Simulation summary

DFT (PBEsol) predicts that TiTa$_{2}$Nb$_{3}$N$_{6}$ in Cm, no. 8 has a shortest distance from Ta to its first shell of neighbours of 2.079 Å and a longest distance from Ta to its first shell of neighbours of 2.252 Å.